First-principles data

| formula | symmetry | functional | result |
|---|---|---|---|
| Cu₅AlGe | No. 123 | r2SCAN meta-GGA | formation enthalpy -0.01 eV per atom |
| CaMg₆MnO₈ | No. 123 | r²SCAN+U | Vzz at the Ca nucleus 3.74 ×10²¹ V/m²; electric field gradient asymmetry η at the calcium nucleus 0.00; Ca quadrupolar coupling constant CQ (absolute value) 3.69 MHz; highest nuclear quadrupole resonance frequency of calcium 0.792 MHz; Vzz at the Mn nucleus 1.68 ×10²¹ V/m²; electric field gradient asymmetry η at the manganese nucleus 0.00 |
| Ca₂AuZn₅ | No. 63 | r2SCAN meta-GGA | (ρλ)_max (worst transport axis) 24.2 ×10⁻¹⁶ Ω m² |
| V₆Mn₅Ir | No. 71 | r2SCAN meta-GGA | spontaneous magnetization 0.086 T; electron spin polarisation at εF 11 % |
| Li2Sc2NpS6 | C2/m | r2SCAN meta-GGA | formation enthalpy -1.95 eV per atom |
| C₃H₁₀Br₃HgN | No. 14 | r²SCAN+rVV10 | Vzz at the N nucleus -1.48 ×10²¹ V/m²; electric field gradient asymmetry η at the nitrogen nucleus 0.17; N quadrupolar coupling constant CQ (absolute value) 0.732 MHz; highest nuclear quadrupole resonance frequency of nitrogen 0.579 MHz |
| Ge2TeS2 | Cc | r²SCAN+rVV10 | slope of Eg versus pressure -597 meV/GPa; calculated band-gap deformation potential dE_g/d ln V 2.91 eV; calculated dE_g^dir/d ln V 1.63 eV; bulk modulus 4.9 GPa |
| LuHO | No. 216 | r2SCAN meta-GGA | splitting of the top two valence bands 2.07 eV |
| BaRhPtSn2 | P4/nmm | r2SCAN meta-GGA | Fermi-level DOS projected onto Ba 5d orbitals (per eV per Ba atom) 0.54; Fermi-level DOS projected onto Rh 4d orbitals (per eV per Rh atom) 0.81; Fermi-level DOS projected onto Pt 5d orbitals (per eV per Pt atom) 0.26; Fermi-level DOS projected onto Sn 5s orbitals (per eV per Sn atom) 0.047; Fermi-level DOS projected onto Sn 5p orbitals (per eV per Sn atom) 0.56 |
| Sr₂Pt₂In₃Sn | No. 8 | r2SCAN meta-GGA | Fermi-level DOS projected onto Sr 4d orbitals (per eV per Sr atom) 0.35; Fermi-level DOS projected onto Pt 5d orbitals (per eV per Pt atom) 0.19; Fermi-level DOS projected onto In 5s orbitals (per eV per In atom) 0.060; Fermi-level DOS projected onto In 5p orbitals (per eV per In atom) 0.38; Fermi-level DOS projected onto Sn 5s orbitals (per eV per Sn atom) 0.054; Fermi-level DOS projected onto Sn 5p orbitals (per eV per Sn atom) 0.37 |
| C₁₄H₁₉NO₄ | No. 2 | r²SCAN+rVV10 | average QTAIM atomic volume of C 9.1 Å3; average QTAIM atomic volume of H 6.4 Å3; average QTAIM atomic volume of O 14.0 Å3; average QTAIM atomic volume of N 8.1 Å3 |
| PdAs₂ | No. 15 | r2SCAN meta-GGA | Pugh's ratio B/G 1.91; longitudinal wave velocity 4.60 km s⁻¹; S-wave velocity VS 2.55 km s⁻¹; mean sound speed 2.84 km s⁻¹; TD 312 K; theoretical minimum κL 0.73 W/mK |